First-principles data

rhombohedral GaInSeTe (R3m, no. 160) / PBE+D3(BJ) / lowest optical phonon frequency at Γ (imaginary shown as negative) 41.90 cm⁻¹
TiO2 (P42/nmc) / DFT-r2SCAN / lowest optical phonon frequency at Γ (imaginary shown as negative) -70.08 cm⁻¹ / average electronic part of the relative permittivity 7.087 / orientationally averaged refractive index in the long-wavelength limit 2.662 / birefringence n$_{∥}$ − n$_{⊥}$ relative to the optic axis -0.426; vs experimental value: TiO2 (anatase, I41/amd): refractive index 2.54 (at 550 nm, mean over crystal directions); TiO2 (rutile, P42/mnm): electronic permittivity 7.37 (weighted mean over directions), size of the birefringence 0.287 (visible)
beta-tin nitride / PET-OMAD-S+D3(BJ) (machine-learned potential) / lowest optical phonon frequency at Γ (imaginary shown as negative) -271.2 cm⁻¹
rhombohedral ZnCdLi$_{6}$ (R-3m, no. 166) / DFT-PBEsol / lowest optical phonon frequency at Γ (imaginary shown as negative) 67.37 cm⁻¹
cubic Cr$_{4}$AlCuS$_{8}$ (F-43m, no. 216) / CHGNet 0.3.0 (machine-learned potential) / lowest optical phonon frequency at Γ (imaginary shown as negative) 97.27 cm⁻¹
1T-platinum diselenide, under biaxial strain of +3% in the (0001) plane / PBE+D3(BJ) / lowest optical phonon frequency at Γ (imaginary shown as negative) 149.9 cm⁻¹
rhombohedral CdSiN$_{2}$ (R3m, no. 160), keeping the ZnSiN$_{2}$ lattice / PET-OMat-S (machine-learned potential) / lowest optical phonon frequency at Γ (imaginary shown as negative) 44.68 cm⁻¹
GaAlP2 (P3m1), at 0.5 GPa / PW91 / lowest optical phonon frequency at Γ (imaginary shown as negative) 90.16 cm⁻¹
KSr2AsCl2 (P-6m2) / DFT-PBEsol / lowest optical phonon frequency at Γ (imaginary shown as negative) 44.55 cm⁻¹
rhombohedral SnSi$_{3}$ (R3m, no. 160), [0001] axis strained uniaxially by -3% / CHGNet 0.3.0 (machine-learned potential) / lowest optical phonon frequency at Γ (imaginary shown as negative) 67.84 cm⁻¹
orthorhombic Ge$_{5}$Si (Imm2, no. 44), under biaxial strain of -0.5% in the (001) plane / SevenNet-0 (machine-learned potential) / lowest optical phonon frequency at Γ (imaginary shown as negative) 70.37 cm⁻¹
rutile SnO2 (P42/mnm), +3% biaxial strain in the (001) plane / PBE+D3 / lowest optical phonon frequency at Γ (imaginary shown as negative) 118.9 cm⁻¹